First-principles data

## the reaction Pt(CH3)2(cod)* → Pt(cyclo[CH2CH2CHCHCH2CHCHCH])(CH3)2* + H* on Pt(111), cod: 1,5-cyclooctadiene
harmonic transition-state theory on RPBE//rev-vdW-DF2 results
remark: it probably has a faster way to split
log10 of the reaction probability per collision from the gas (300 °C): -11.4

## (0001) face of beta-Si3N4 carrying 6.0 NH2 and 6.0 NH groups per square nanometer, etch step (*N)2(*NH)SiH + HF(g) → (*N)2(*NH)SiF + H2(g) (HF replacing H), periodic slab with a lateral area of 1.50 nm²
r²SCAN+rVV10 results
zero-point correction to the activation barrier (from the adsorbed state): -0.05 eV
zero-point correction to the adsorption energy before reaction: 0.05 eV

## 4H-SiC (P63mc), Ge on Si's site next to a vacancy of Si, on the hexagonal site of Si and the hexagonal site of Si, net spin 2 μB at charge 0 and 3 μB at charge -1, in a metastable form at charge 0
r²SCAN results
remark: the same atoms are lower as another defect; may be a broken-symmetry spin state; the pair isn't bound at some charges; such values missed their lab check
emission width at 0 K (electron capture at charge 0): 0.31 eV
emission width at 0 K (hole capture at charge -1): 0.31 eV

## the reaction AlH(CH3)2* → AlH(CH3)* + CH3* on Al-terminated NiAl(100)
harmonic transition-state theory on RPBE//rev-vdW-DF2 results
remark: the saddle has no imaginary mode on a rigid slab
log10 of the forward rate constant in s⁻¹ (200 °C): 12.7
log10 of the forward rate constant in s⁻¹ (300 °C): 12.7
log10 of the forward rate constant in s⁻¹ (400 °C): 12.6
log10 of the backward rate constant in s⁻¹ (300 °C, per site at unit coverages): 4.7
log10 of the reaction probability per collision from the gas (300 °C): 0.0

## reaction Rh(hfac)(CO)2* → Rh(CF3C(O)CC(CF3)O)(CO)2* + H* on Rh(100), hfac: hexafluoroacetylacetonate
r²SCAN+rVV10//rev-vdW-DF2 results
remark: this method puts whole depositions too far uphill
reaction energy (each species adsorbed separately): 0.29 eV

## Pca2_1 Hf0.5Zr0.5O2 (001) slab in vacuum (4 cation layers), c as the polar axis, Hf layers alternating with Zr layers, each surface carrying 2 adsorbed H2O per 26 Å²
LDA on r²SCAN+rVV10 geometries results
remark: the same calculation in r2SCAN+rVV10 missed its lab check; includes the effect of the field from its faces' net charge; it may have no barrier to the lower form; rough, as the bare film leaves this phase; only metastable
energy change from the bare film (per H2O taken up, negative if favorable): -1.758 eV

## θ-aluminum oxide (#12), complex of a Ga substitutional on Al and H in an interstitial position, charge +1, C1 symmetry, local vibrational mode: the 3rd highest of 3, a bend or wag of H across its bonds to O and O
r²SCAN results
harmonic wavenumber: 1424 cm-1
harmonic wavenumber (100-site cell, one k-point): 1426 cm-1
harmonic wavenumber (D in place of the defect's H): 1038 cm-1

## a single W adatom on Au(111) under 3% of biaxial compression
RPBE results
remark: the same calculation in r2SCAN+rVV10 missed its lab check on metal adatoms; the adatom is metastable, as it's lower once it enters or rearranges the surface
adsorption energy from the free atom (negative if bound): -2.689 eV

## GaN in the flat-layer P6_3/mmc-type hexagonal structure (planarity imposed), with Mg on 16.7% and Ti on 16.7% of cation sites, ε_xx = ε_yy = -2% referred to the wurtzite phase's (0001) plane, one SQS realization, Ga32Mg8Ti8N48
r²SCAN+rVV10 results
effective coordination number of N: 3.2
mean bond length of N: 1.853 Å

## diamond cubic Si (Fd-3m), Te on Si's site next to Zn on Si's site, in its lowest form at each charge
r²SCAN results
relaxation volume (charge 0): 13.7 Å³
slope of the formation energy with tensile biaxial strain in the (001) plane (charge 0): -105 meV/%
slope of the formation energy with tensile strain under uniaxial stress along [110] (charge 0, minimum over orientations): -54 meV/%
slope of the formation energy with tensile strain under uniaxial stress along [110] (charge 0, maximum over orientations): -44 meV/%

## reaction Pt(CH2CHCH2)2* → Pt(CH2CHCH2)* + CH2CHCH2* on Si-terminated PtSi(011) (axes b < a < c) precovered with 5.7 Cl per nm², simulation cell of 1.58 nm² in the surface plane
harmonic transition-state theory on RPBE//rev-vdW-DF2 results
remark: the saddle is mainly another motion than the bond's breaking; may be too fast, as any rise to the separated fragments isn't counted
log10 of the reaction probability per collision from the gas (300 °C, if the layer doesn't block it): -26.7

## amorphous indium gallium oxide with an atomic In:Ga ratio of 1:5, Ga atom (bonded to 4 O; to 5 O without the defect; 3.80 Å from the defect) at interstitial H (charge -1; as a hydroxyl; nearest metals Ga at 2.6 Å, Ga at 2.7 Å, Ga at 2.8 Å, Ga at 2.9 Å and Ga at 3.0 Å)
HSE06 on r²SCAN geometries results
remark: such values missed their lab check; a learned potential made the glass; metals trap two of the electrons, and in HSE06 such forms are almost never as stable as charge +1; includes a lasting rearrangement of the glass
quadrupole coupling C_Q of ⁷¹Ga: 33.4 MHz

## reaction Ir(Me-amd)(CO)2* → Ir(Me-amd)(CO)* + CO* on Ir(111) precovered with 7.4 O per nm², 1.61 nm² cell, Me-amd: N,N'-dimethylacetamidinate
rev-vdW-DF2 results
remark: this method missed its lab check on clean surfaces' barriers; the barrier may be too high, as the path starts above the reactants' lowest state
activation barrier from the adsorbed reactant: 0.63 eV
energy of the transition state relative to the gas-phase reactant: -1.64 eV
energy of the transition state less that on the clean surface, both relative to the gas: 1.69 eV

## vitreous La2Si2O7, one triplet O2 molecule, saddle point at one cell's diffusion bottleneck, centred 1.36 Å from the closest atom of the pristine glass, with a shortest contact of 2.51 Å (O–O)
r²SCAN+rVV10 results
remark: a learned potential made the glass; bonds of the glass change; the search can miss sites where the gas takes an electron or reacts; a lower path may be missing
Bader charge of the molecule: -0.26 e
share of the free molecule's spin that stays on it: 0.85
bond length in the molecule: 1.257 Å
largest displacement of an atom of the glass: 2.03 Å
strain energy of the glass: 1.60 eV
strain energy that stays once the gas is removed: 0.95 eV

## α-cristobalite SiO2(101) at a coverage of 4.9 F/nm², recoil ejection of F from the surface, one trajectory, outermost F atom with 1 F-Si bond to the surface given 8.901 eV at 50° from the outward surface normal, random unshadowed azimuth, cell area 1.63 nm², T = 0 K
r²SCAN molecular dynamics results
kinetic energy of the F along the normal (at 10.42 fs): 1.66 eV
kinetic energy of the F along the normal (at 26.93 fs): 0.47 eV
kinetic energy of the F along the normal (at 54.54 fs): 0.31 eV
kinetic energy of the F along the normal (at 78.94 fs): 0.39 eV
kinetic energy of the F along the normal (at 106.19 fs): 0.37 eV

## Si2Cl6(ads) on NiSi2(111) (Si-term., 1.7 PF3/nm² preadsorbed), simulation cell of 1.15 nm² in the surface plane
rev-vdW-DF2 results
Cl-Si bond length within the adsorbate: 2.05 Å
Si-Si bond length within the adsorbate: 2.34 Å

## reaction Ti(CH3)2Cp2* → Ti(CH3)2(Cp)* + (Cp)* on Si/Ti-terminated C54-TiSi2(131) (axes a < b < c)
rev-vdW-DF2 results
remark: this method missed its lab check; only an estimate, as no saddle converged
activation barrier from the adsorbed reactant: 1.27 eV
energy of the transition state relative to the gas-phase reactant: -0.60 eV

## zinc blende gallium phosphide, complex of a Zn substitutional on Ga and a P vacancy, charge +2, atom: Ga with 3 P at 2.29 to 2.30 Å, 2.9 Å from the defect
r²SCAN ΔSCF results
remark: such values missed their lab check, which had only other elements; one k-point can split like atoms by about 0.3 eV
core-level Ga 2p binding-energy shift (relative to the perfect crystal): 1.13 eV
initial-state part of the Ga 2p shift (relative to the perfect crystal): 1.23 eV
final-state (screening) part of the Ga 2p shift (relative to the perfect crystal): -0.10 eV

## a-InGaZnO4 (6.9 OH/nm²), band of the Ga-O stretch of O bonded to two Ga and In (mixed with the In-O stretch of O bonded to two Ga and In; one mode per cell) at the reacting site after the step O-GaMe2* + H2O → O-GaMe(OH)* + CH4 (earlier: GaMe3 binds at O-H and loses Me as CH4), lateral cell size 1.2 nm²
r²SCAN+rVV10 results
remark: not checked against measurements; one small patch, and a learned potential made the glass; the product may have lower forms
infrared intensity (per cell, field normal to the surface): 14 km/mol

## amorphous Si2N2O with 1.7 NH2, 3.4 OH and 3.4 NH per nm², recoil ejection of NH from the surface, T = 0 K, supercell area 1.18 nm², one trajectory following a 10.66 eV outward normal recoil of the whole NH species, with its N atom 1.94 Å deeper than the topmost atom and 2 N–Si bonds to the surface
r²SCAN molecular dynamics results
remark: a learned potential made the glass
greatest force pulling the NH back: 8.48 eV/Å
rise of the NH at the greatest force: 0.79 Å
angle of its flight from the normal (as the NH comes clear): 27 degrees
kinetic energy of its lateral motion (as the NH comes clear): 0.24 eV
kinetic energy of its rotation and vibration (as the NH comes clear): 0.65 eV
kinetic energy of the slab (as the NH comes clear): 1.93 eV

## Mo (Im-3m), interstitial S at the ⟨100⟩ edge dislocation, Burgers vector ⟨100⟩, line along ⟨011⟩, glide plane (011), one defect per 8.9 Å of line
GGA-PBEsol results
distance from S to its nearest atom (at the core): 2.44 Å
Löwdin charge of S (at the core): -0.05 e
distance of its best site from the core's centre: 1.1 Å
excess Voronoi volume of its best site in the clean core: 10.3 %

## wurtzite ZnO(10-10) with a hydroxylated surface: terminal OH 3.0 nm⁻², bridging OH 3.0 nm⁻², H2O 3.0 nm⁻², reaction O-H* + SiH(NMe2)3 → O-SiH(NMe2)2* + HNMe2 (first ligand exchange), 1.34 nm² slab cell
RPBE//r²SCAN+rVV10 results
remark: r2SCAN+rVV10 missed its lab check on barriers; a higher saddle may lie on the way; a lower path may exist
activation barrier (from the adsorbed state): 1.43 eV
transition-state energy (relative to the separated reactants): 1.91 eV

## Sb2Te3 (antimony(III) telluride), lattice Te atom given an initial recoil energy, tetradymite-type host, struck atom bonded to 3 Sb, 140-atom supercell, 0 K, lattice from r2SCAN+rVV10, kick about 3° from [11-20], 42° from a neighbour bond, straight-line path 0.2 Å from the Te atom 4.3 Å ahead
r²SCAN molecular dynamics results
greatest kinetic energy of any other atom (after a recoil of 6.91 eV): 1.1 eV
greatest kinetic energy of any other atom (after a recoil of 7.57 eV): 1.2 eV
greatest kinetic energy of any other atom (after a recoil of 8.29 eV): 1.4 eV
greatest kinetic energy of any other atom (after a recoil of 9.95 eV): 2.3 eV
greatest kinetic energy of any other atom (after a recoil of 11.9 eV): 3.5 eV
greatest kinetic energy of any other atom (after a recoil of 13.1 eV): 4.2 eV

## amorphous indium zinc oxide with an atomic In:Zn ratio of 1:1, O atom (bonded to 1 In and 3 Zn; to 1 In and 2 Zn without the defect; 3.02 Å from the defect) at an O vacancy (charge 0; the missing O was bonded to 1 In and 3 Zn; nearest metals In at 1.5 Å, Zn at 1.9 Å, Zn at 2.2 Å, Zn at 2.9 Å and Zn at 3.3 Å)
LAK on r²SCAN geometries results
remark: such values missed their lab check; a learned potential made the glass
quadrupole coupling C_Q of ¹⁷O: -3.15 MHz